Simulation summary

(11-20) GaFeCsF6 surface (P312), t_film = 5.4 Å by PBEsol -> VBM depth below vacuum 3.3 eV
(100) HgPdTl2Cl6 surface (C2/m), t_film = 10.3 Å by rSCAN -> VBM depth below vacuum 6.3 eV
CsKC2 (Pnma), (010) surface, 14.6 Å film by LDA -> VBM depth below vacuum 3.6 eV
HgB2C8N8 (P-3m1), 2D sheet, layer number N = 1 by r2SCAN+D3(BJ) -> VBM depth below vacuum 9.9 eV
(010) Al3GaInSb5 surface (Cm), t_film = 4.4 Å by HSE03 -> VBM depth below vacuum 5.3 eV
(001) TlKCl4 surface (I41/a), t_film = 15.1 Å by PBEsol+D3(BJ) -> VBM depth below vacuum 7.5 eV
W3S4Te2 (Cm), 2D sheet, 2L by HSE06+D3(BJ) (remark: doubtful) -> VBM depth below vacuum 3.8 eV
(100) MoAl2O6 surface (P42/mnm), t_film = 6.7 Å by r2SCAN -> VBM depth below vacuum 7.4 eV
(001) GaKH2 surface (Cmcm), t_film = 13.5 Å by r2SCAN+D3(BJ)-ATM+SOC -> VBM depth below vacuum 2.8 eV
(100) Tl2MgSiTe4 surface (I-42m), t_film = 16.7 Å by HISS -> VBM depth below vacuum 6.1 eV
(100) MgTe surface (P42/mnm), t_film = 7.8 Å by PBEsol -> VBM depth below vacuum 5.9 eV
SrZnO2 (Pnma), (010) surface, 5.0 Å film by HSE12 -> VBM depth below vacuum 5.1 eV
(001) SnGeO4 surface (Pmmm), t_film = 9.8 Å by mTASK -> VBM depth below vacuum 6.8 eV
Rb2Se5 (C2/m), (010) surface, 12.7 Å film by PBEsol -> VBM depth below vacuum 4.4 eV
InGa3N2As2 (Cm), (010) surface, 9.0 Å film by HSE03 -> VBM depth below vacuum 4.7 eV
Bi2O2BrI, 2D sheet by r2SCAN+D4 (remark: doubtful) -> VBM depth below vacuum 6.7 eV